crystal	space group	case	functional	remark	result
InGa3N4	Amm2	+2% biaxial strain in the (001) plane, other dimensions held	r²SCAN	-	energy relative to the unstrained cell 11.20 meV/atom; mean in-plane stress, positive in tension 7.122 GPa
CaPdGa6	P4/mmm	-	r²SCAN	-	density 6.247 g/cm³; mean distance to the nearest neighbour 2.618 Å; lattice constant a 4.314 Å; lattice constant c 8.069 Å; mean distance from the Ga site to its first shell of neighbours 2.755 Å
LaBiAl2O6	R3	-	r²SCAN+D3(BJ)-ATM	-	volume 10.9 Å³/atom
SrAg2PbCl6	R-3	at 3 GPa	GGA-PBEsol	-	lowest optical phonon at the zone centre (negative if imaginary) 33.43 cm⁻¹; mean electronic relative permittivity 4.178; long-wavelength refractive index (mean over directions) 2.044; birefringence (extraordinary less ordinary index) 0.083
Ba2RuInO6	Fm-3m	+1.5% biaxial strain in the (111) plane, other dimensions held	GGA-PBEsol	not the ground state; without LO-TO splitting	highest zone-center phonon 725 cm-1
SrNi2Si2	I4/mmm	-	HSE	-	density of states within about 0.2 eV of the Fermi level 0.411 states/eV per atom
KRbLi2I4	Amm2	-	PBEsol+D3	-	formation energy -1.62 eV/atom
CsRbSrCaAs2	Pmm2	-	HISS	doubtful: it includes the strain energy of another functional's geometry	energy of mixing from Rb2SrCaAs2 and Cs2SrCaAs2 in the P-4m2 structure 2.738 meV/atom
Sc6CoIr3Sn2	I4mm	-	GGA-PBEsol	-	density 8.764 g/cm³; mean distance to the nearest neighbour 2.787 Å; lattice constant a 4.398 Å; lattice constant c 22.39 Å; mean distance from Ir to its 13 nearest neighbours 2.904 Å; mean distance from Co to its 13 nearest neighbours 2.888 Å
GaAlSb2	P21/m	-	HSE	doubtful	electron effective mass 0.20 m_e
Hf2ZrTa3Fe6	Cmmm	-	r²SCAN	without LO-TO splitting	highest zone-center phonon 248 cm-1
MgCdZn2S4	R3m	-3.6% uniaxial strain along [11-20]	GGA-PBEsol	-	lowest optical phonon at the zone centre (negative if imaginary) 39.21 cm⁻¹; mean electronic relative permittivity 5.665; long-wavelength refractive index (mean over directions) 2.380